Relaxed structures from a DFT study of N on O's site next to Zr on Hf's site in HfO2 (P21/c); on the O site with 3 Hf at a mean 2.08 Å

They can include metastable forms, forms that only their symmetry keeps from distorting, and reference structures, such as a clean host or a free molecule. Many lattices were held, and may come from another functional. Learned potentials proposed many of the starting structures, and made any amorphous part.

A supercell with the defect (47 Hf, 1 N, 95 O and 1 Zr atoms, charge +2, net moment 1 μB), relaxed in HSE06:
144
Lattice="-4.2489 10.3633 -5.2169 4.2489 10.3633 5.2169 11.0918 -5.1816 -5.2374" pbc="T T T"
Hf 7.66 5.303 -8.892
O 6.156 6.496 -7.942
O 6.658 3.868 -7.731
O 6.639 9.025 -7.727
O 8.567 6.206 -7.24
O 8.461 0.911 -7.059
O 8.504 11.244 -7.076
O 3.364 6.035 -7.034
Hf 5.058 4.958 -6.736
Hf 5.087 10.147 -6.749
Hf 7.291 2.393 -6.293
Hf 2.216 7.531 -6.307
Hf 7.31 7.563 -6.326
O 9.034 -1.712 -6.028
O 3.895 3.445 -5.999
O 8.98 3.542 -6.005
O -1.172 8.617 -6.018
O 3.918 8.637 -6.035
O 8.997 8.686 -5.997
O 10.843 1.264 -5.351
O 10.866 6.437 -5.361
O 10.847 11.605 -5.36
O 10.898 -3.906 -5.303
O 5.733 1.266 -5.325
O 0.636 6.436 -5.332
O 5.751 6.437 -5.347
O 0.718 11.624 -5.324
O 5.744 11.624 -5.347
O 6.202 3.923 -5.111
O 1.134 9.095 -5.1
O 6.225 9.104 -5.117
O -1.891 11.69 -4.816
O 8.091 6.834 -4.496
O 8.054 12.054 -4.454
O 8.06 1.716 -4.446
O 2.954 6.892 -4.432
O 2.966 12.096 -4.417
Hf 4.669 7.98 -4.153
Hf 9.762 7.986 -4.152
Hf 9.735 13.147 -4.163
Hf 9.732 -2.379 -4.126
Hf 4.635 2.791 -4.12
Hf 9.768 2.826 -4.149
Hf -0.478 7.976 -4.13
Hf -0.349 13.207 -4.146
Hf 4.672 13.175 -4.139
Hf 6.879 0.226 -3.71
Hf 11.98 0.222 -3.697
Hf 1.76 5.418 -3.71
Hf 6.88 5.388 -3.708
Hf 11.999 5.397 -3.714
Hf 1.793 10.591 -3.69
Hf 6.871 10.57 -3.696
Hf 11.957 10.581 -3.724
Hf 6.867 15.757 -3.709
O 8.585 -0.865 -3.421
O 3.458 4.303 -3.405
O 8.579 4.29 -3.39
O -1.689 9.429 -3.377
O 3.485 9.484 -3.427
O 8.567 9.451 -3.382
O 3.49 14.687 -3.419
O 8.588 14.656 -3.412
O 5.288 1.314 -2.703
O 10.429 1.339 -2.738
O 0.185 6.534 -2.723
O 5.313 6.5 -2.737
O 10.447 6.515 -2.737
O 0.209 11.72 -2.746
O 5.313 11.691 -2.733
O 10.402 11.713 -2.733
O 5.308 16.878 -2.73
O 5.815 -1.358 -2.511
O 5.779 3.84 -2.5
O 0.608 3.916 -2.535
O 10.912 3.855 -2.517
O 5.786 9.014 -2.509
O 10.896 9.038 -2.508
O 0.657 9.053 -2.501
O 0.682 14.222 -2.516
O 5.793 14.203 -2.499
O 7.622 0.876 -1.828
O 2.494 6.055 -1.822
O 7.644 6.09 -1.836
O 12.776 6.084 -1.839
O 2.506 11.237 -1.818
O 7.612 11.245 -1.807
O 2.507 16.415 -1.816
Hf 4.214 4.981 -1.551
Hf 4.208 10.138 -1.56
Hf -0.958 5.024 -1.536
Hf 9.349 4.977 -1.537
Hf -0.893 10.16 -1.548
Hf 9.329 10.154 -1.529
Hf -0.898 15.313 -1.53
Hf 4.23 15.335 -1.538
Hf 4.354 -0.272 -1.446
Hf 6.488 2.384 -1.1
Hf 11.551 2.372 -1.11
Zr 1.19 2.563 -1.123
Hf 1.315 7.564 -1.092
Hf 6.455 7.551 -1.104
Hf 11.556 7.564 -1.102
Hf 1.329 12.737 -1.085
Hf 6.433 12.739 -1.083
Hf 1.339 17.91 -1.087
N 2.522 0.889 -0.899
O 3.025 3.453 -0.798
O 8.172 3.487 -0.798
O 13.269 3.471 -0.827
O 3.035 8.64 -0.806
O 3.043 13.832 -0.804
O 8.12 8.706 -0.739
O 4.89 6.442 -0.13
O 9.977 6.465 -0.119
O 4.863 11.603 -0.139
O 0.227 3.936 0.137
O 5.355 3.935 0.11
O 10.487 3.934 0.095
O 0.243 9.104 0.11
O 5.336 9.097 0.079
O 10.463 9.116 0.104
O 0.235 14.277 0.104
O 5.349 14.285 0.106
O 0.226 19.449 0.102
O 2.079 6.87 0.784
O 7.18 6.942 0.81
O 12.298 6.89 0.782
O 2.093 12.069 0.787
O 2.065 17.249 0.785
O 7.141 12.073 0.887
Hf 3.767 7.962 1.07
Hf 8.893 8.019 1.096
Hf 3.77 13.193 1.053
Hf 5.946 10.5 1.407
Hf 6.037 5.423 1.524
O 2.561 4.177 1.811
O 2.643 9.497 1.815
O 2.576 14.674 1.803
O 7.683 9.579 1.932
O 4.442 6.518 2.484
O 4.595 11.704 2.501
O 4.957 9.054 2.716
Hf 3.363 10.141 3.699
